Task: estimate the r2SCAN meta-GGA result for K4CuAgSbBi (Cm).
Answer: E_form -0.41 eV/atom